compound & symmetry & system & theory & remark & result \\
\hline
Al4Ca & I4/mmm & r2SCAN structure & r²SCAN & - & Sharvin conductance per unit area through the (001) plane 0.257 ×10¹⁵ S/m²; Sharvin conductance per unit area through the (100) plane 0.446 ×10¹⁵ S/m²; Sharvin conductance per unit area through the (110) plane 0.449 ×10¹⁵ S/m²; Sharvin conductance per unit area through the (101) plane 0.425 ×10¹⁵ S/m²; Sharvin conductance per unit area through the (111) plane 0.438 ×10¹⁵ S/m² \\
AlAu & P21/m, monoclinic & - & HSE06 & not checked against measurements & Sharvin conductance per unit area through the (001) plane 0.637 ×10¹⁵ S/m²; Sharvin conductance per unit area through the (100) plane 0.402 ×10¹⁵ S/m²; Sharvin conductance per unit area through the (010) plane 0.482 ×10¹⁵ S/m²; Sharvin conductance per unit area through the (110) plane 0.494 ×10¹⁵ S/m²; Sharvin conductance per unit area through the (101) plane 0.549 ×10¹⁵ S/m²; Sharvin conductance per unit area through the (011) plane 0.546 ×10¹⁵ S/m² \\
NiTaB2 & Pnma, orthorhombic & DFT-r2SCAN optimised structure, b0 < a0 < c0 & r2SCAN+SOC & - & Sharvin conductance per unit area through the (111) plane 0.326 ×10¹⁵ S/m² \\
Ni7Y3B2 & P63/mmc, hexagonal & r2SCAN-optimized geometry & r2SCAN+SOC & - & Sharvin conductance per unit area through the (0001) plane 0.387 ×10¹⁵ S/m²; Sharvin conductance per unit area through the (10-10) plane 0.353 ×10¹⁵ S/m²; Sharvin conductance per unit area through the (11-20) plane 0.354 ×10¹⁵ S/m²; Sharvin conductance per unit area through the (10-11) plane 0.367 ×10¹⁵ S/m² \\
C40 NbSi2 & P6222 & r2SCAN structure & GGA-PBEsol & - & Sharvin conductance per unit area through the (0001) plane 0.359 ×10¹⁵ S/m²; Sharvin conductance per unit area through the (10-10) plane 0.355 ×10¹⁵ S/m²; Sharvin conductance per unit area through the (11-20) plane 0.365 ×10¹⁵ S/m²; Sharvin conductance per unit area through the (10-11) plane 0.382 ×10¹⁵ S/m² \\
h-TiAl2 & - & cell chosen so that a < b & LAK & not checked against measurements & Sharvin conductance per unit area through the (001) plane 0.330 ×10¹⁵ S/m²; Sharvin conductance per unit area through the (100) plane 0.472 ×10¹⁵ S/m²; Sharvin conductance per unit area through the (010) plane 0.399 ×10¹⁵ S/m²; Sharvin conductance per unit area through the (110) plane 0.458 ×10¹⁵ S/m²; Sharvin conductance per unit area through the (101) plane 0.422 ×10¹⁵ S/m²; Sharvin conductance per unit area through the (011) plane 0.338 ×10¹⁵ S/m² \\
tungsten ditelluride & Pmn21, orthorhombic & relaxed using the r2SCAN functional, a the shortest axis and c the longest & HSE06 & without dispersion, so weakly bound layers or chains may lie too far apart; its Fermi surface is small, so slight doping could change this greatly; this method found a gap on its coarse mesh, which may be false & Sharvin conductance per unit area through the (111) plane 0.0274 ×10¹⁵ S/m² \\
Pd5Cu5B2 & F-43m & r2SCAN structure & HSE06 & - & Sharvin conductance per unit area through the (001) plane 0.290 ×10¹⁵ S/m²; Sharvin conductance per unit area through the (110) plane 0.308 ×10¹⁵ S/m²; Sharvin conductance per unit area through the (111) plane 0.311 ×10¹⁵ S/m² \\
MoRh2O6 & P42/mnm, tetragonal & r2SCAN-optimized geometry & r²SCAN & it has a gap, or nearly one, in some functional, so may be no metal & Sharvin conductance per unit area through the (001) plane 0.139 ×10¹⁵ S/m²; Sharvin conductance per unit area through the (100) plane 0.108 ×10¹⁵ S/m²; Sharvin conductance per unit area through the (110) plane 0.118 ×10¹⁵ S/m²; Sharvin conductance per unit area through the (101) plane 0.117 ×10¹⁵ S/m²; Sharvin conductance per unit area through the (111) plane 0.120 ×10¹⁵ S/m² \\
SrPd4B & Pnma & r2SCAN structure, axes b < a < c & LAK & - & Sharvin conductance per unit area through the (001) plane 0.220 ×10¹⁵ S/m²; Sharvin conductance per unit area through the (100) plane 0.406 ×10¹⁵ S/m²; Sharvin conductance per unit area through the (010) plane 0.284 ×10¹⁵ S/m²; Sharvin conductance per unit area through the (110) plane 0.338 ×10¹⁵ S/m²; Sharvin conductance per unit area through the (101) plane 0.372 ×10¹⁵ S/m²; Sharvin conductance per unit area through the (011) plane 0.276 ×10¹⁵ S/m² \\
TaInSe2 & P-6m2, hexagonal & r2SCAN-optimized geometry & r2SCAN+SOC & the lattice has imaginary phonons at 295 K in one or more functionals & Sharvin conductance per unit area through the (0001) plane 0.218 ×10¹⁵ S/m²; Sharvin conductance per unit area through the (10-10) plane 0.356 ×10¹⁵ S/m²; Sharvin conductance per unit area through the (11-20) plane 0.356 ×10¹⁵ S/m²; Sharvin conductance per unit area through the (10-11) plane 0.361 ×10¹⁵ S/m² \\
Pt5Ga3 & Cmmm & r2SCAN structure, axes c < a < b & r²SCAN & the lattice has imaginary phonons at 295 K in one or more functionals & Sharvin conductance per unit area through the (001) plane 0.547 ×10¹⁵ S/m²; Sharvin conductance per unit area through the (100) plane 0.653 ×10¹⁵ S/m²; Sharvin conductance per unit area through the (010) plane 0.312 ×10¹⁵ S/m²; Sharvin conductance per unit area through the (110) plane 0.525 ×10¹⁵ S/m²; Sharvin conductance per unit area through the (101) plane 0.556 ×10¹⁵ S/m²; Sharvin conductance per unit area through the (011) plane 0.515 ×10¹⁵ S/m² \\
CaIrSn2 & Cmcm & r2SCAN structure, axes a < c < b & r2SCAN+SOC & - & Sharvin conductance per unit area through the (001) plane 0.327 ×10¹⁵ S/m²; Sharvin conductance per unit area through the (100) plane 0.427 ×10¹⁵ S/m²; Sharvin conductance per unit area through the (010) plane 0.272 ×10¹⁵ S/m²; Sharvin conductance per unit area through the (110) plane 0.409 ×10¹⁵ S/m²; Sharvin conductance per unit area through the (101) plane 0.415 ×10¹⁵ S/m²; Sharvin conductance per unit area through the (011) plane 0.325 ×10¹⁵ S/m² \\
B20 cobalt monosilicide & - & r2SCAN-optimized geometry & LAK & - & Sharvin conductance per unit area through the (001) plane 0.0573 ×10¹⁵ S/m²; Sharvin conductance per unit area through the (110) plane 0.0576 ×10¹⁵ S/m²; Sharvin conductance per unit area through the (111) plane 0.0587 ×10¹⁵ S/m² \\
PtLu & Pnma, orthorhombic & crystal structure from r²SCAN, cell edges b, c, a in order of increasing length & LAK & - & Sharvin conductance per unit area through the (001) plane 0.398 ×10¹⁵ S/m²; Sharvin conductance per unit area through the (100) plane 0.497 ×10¹⁵ S/m²; Sharvin conductance per unit area through the (010) plane 0.580 ×10¹⁵ S/m²; Sharvin conductance per unit area through the (110) plane 0.558 ×10¹⁵ S/m²; Sharvin conductance per unit area through the (101) plane 0.430 ×10¹⁵ S/m²; Sharvin conductance per unit area through the (011) plane 0.499 ×10¹⁵ S/m² \\
CaLiSi2 & Pnma, orthorhombic & DFT-r2SCAN optimised structure, b0 < a0 < c0 & HSE06 & - & Sharvin conductance per unit area through the (111) plane 0.343 ×10¹⁵ S/m² \\
RuTiSi & Ima2, orthorhombic & after r2SCAN structural relaxation, unit cell with c < a < b & r2SCAN+SOC & - & Sharvin conductance per unit area through the (111) plane 0.235 ×10¹⁵ S/m² \\
NiZrH & Cmcm, orthorhombic & r2SCAN-optimized geometry with lattice parameters a < c < b & r²SCAN & - & Sharvin conductance per unit area through the (001) plane 0.777 ×10¹⁵ S/m²; Sharvin conductance per unit area through the (100) plane 0.905 ×10¹⁵ S/m²; Sharvin conductance per unit area through the (010) plane 0.364 ×10¹⁵ S/m²; Sharvin conductance per unit area through the (110) plane 0.869 ×10¹⁵ S/m²; Sharvin conductance per unit area through the (101) plane 0.855 ×10¹⁵ S/m²; Sharvin conductance per unit area through the (011) plane 0.740 ×10¹⁵ S/m² \\
Pt2YSi & Pnma, orthorhombic & structure relaxed with r2SCAN, axes chosen so that a > b > c & HSE06 & - & Sharvin conductance per unit area through the (001) plane 0.304 ×10¹⁵ S/m²; Sharvin conductance per unit area through the (100) plane 0.229 ×10¹⁵ S/m²; Sharvin conductance per unit area through the (010) plane 0.360 ×10¹⁵ S/m²; Sharvin conductance per unit area through the (110) plane 0.292 ×10¹⁵ S/m²; Sharvin conductance per unit area through the (101) plane 0.274 ×10¹⁵ S/m²; Sharvin conductance per unit area through the (011) plane 0.301 ×10¹⁵ S/m² \\
CrB-type PdZr & - & r2SCAN-optimized geometry with lattice parameters a < c < b & r²SCAN & the lattice has imaginary phonons at 295 K in one or more functionals & Sharvin conductance per unit area through the (001) plane 0.357 ×10¹⁵ S/m²; Sharvin conductance per unit area through the (100) plane 0.459 ×10¹⁵ S/m²; Sharvin conductance per unit area through the (010) plane 0.415 ×10¹⁵ S/m²; Sharvin conductance per unit area through the (110) plane 0.459 ×10¹⁵ S/m²; Sharvin conductance per unit area through the (101) plane 0.457 ×10¹⁵ S/m²; Sharvin conductance per unit area through the (011) plane 0.366 ×10¹⁵ S/m² \\
δ-TaN & Fm-3m & r2SCAN structure & r2SCAN+SOC & the lattice has imaginary phonons at 295 K in one or more functionals & Sharvin conductance per unit area through the (001) plane 1.39 ×10¹⁵ S/m²; Sharvin conductance per unit area through the (110) plane 1.55 ×10¹⁵ S/m²; Sharvin conductance per unit area through the (111) plane 1.58 ×10¹⁵ S/m² \\
FeSi-type ZrSb & - & r2SCAN-optimized geometry & r2SCAN+SOC & - & Sharvin conductance per unit area through the (001) plane 0.389 ×10¹⁵ S/m²; Sharvin conductance per unit area through the (110) plane 0.379 ×10¹⁵ S/m²; Sharvin conductance per unit area through the (111) plane 0.392 ×10¹⁵ S/m² \\
PdTeI & P42/mmc & r2SCAN structure & GGA-PBEsol & without dispersion, so weakly bound layers or chains may lie too far apart & Sharvin conductance per unit area through the (001) plane 0.516 ×10¹⁵ S/m²; Sharvin conductance per unit area through the (100) plane 0.0829 ×10¹⁵ S/m²; Sharvin conductance per unit area through the (110) plane 0.0844 ×10¹⁵ S/m²; Sharvin conductance per unit area through the (101) plane 0.429 ×10¹⁵ S/m²; Sharvin conductance per unit area through the (111) plane 0.377 ×10¹⁵ S/m² \\
cobalt monoboride & Pnma, orthorhombic & crystal structure from r²SCAN, cell edges b, c, a in order of increasing length & GGA-PBEsol & it has a gap, or nearly one, in some functional, so may be no metal & Sharvin conductance per unit area through the (111) plane 0.0616 ×10¹⁵ S/m² \\